Simulation summary

| Compound | Symmetry | System | Theory | Remark | Ideal tensile strength (estimated at r2SCAN+rVV10's peak strain) [GPa] |
|---|---|---|---|---|---|
| tungsten(IV) sulfide (WS2) | P63/mmc | 2H polytype, in tension along [10-10], other stresses relaxed | HSE06 on r2SCAN+rVV10 geometries | the same calculation in r2SCAN+rVV10 missed its lab check | 29.5 |